crystal & symmetry & system & theory & remark & result \\
\hline
FeRu3Ga12 & Amm2 & - & r²SCAN & without LO-TO splitting & highest phonon wavenumber at q = 0 (without LO–TO splitting) 328 cm⁻¹ \\
CuBiOTe & P4/nmm & +0.75% uniaxial strain along [100] & GGA-PBEsol & - & mean atomic volume 19.1 A^3/atom \\
Al2STe2 & I4_1md & - & MS-PBEl & - & mean atomic volume 35.4 A^3/atom \\
Mn3ZnC & Pm-3m & - & PBEsol+DMFT & - & maximum dynamically screened moment of a d shell in the paramagnetic state 2.806 μB; maximum instantaneous local moment of a d shell 3.152 μB \\
SiS2 & P3_221 & - & r²SCAN & - & lowest q = 0 optical phonon frequency ν_opt (minus sign if imaginary) 64.25 cm⁻¹; ⟨ε_∞⟩ 5.389; polarization-averaged long-wavelength refractive index 2.321; birefringence (n_e − n_o) 0.117 \\
Ag2Ga2TeS3 & C2 & - & LDA & - & directionally averaged hole effective mass (harmonic mean) 0.232 m0 \\
Mg2Hg2ZnSe5 & R3m & - & GGA-PBEsol & - & bulk modulus B_0 51 GPa \\
Cu2MgSiSe2Te2 & C2 & - & HISS+SOC & - & computed energy gap 2.21 eV \\
Na2Ge2O5 & C2/m & - & MACE-MPA-0 (machine-learned potential) & - & bulk modulus B_0 64 GPa \\
MnPbAl2 & I4/mmm & - & HISS & - & D(E) averaged from about 0.2 eV below to about 0.2 eV above E_F 0.382 states/eV per atom; spin polarization near the Fermi level -8.84 %; maximum atom-resolved spin moment 4.545 μB \\
Ba2AuAs & R3m & - & PET-OMat-S (machine-learned potential) & - & Debye temperature Θ_D from the average sound velocity 136.7 K \\
NbV2Ga3 & C2/m & - & HISS & - & computed energy gap 0.00 eV \\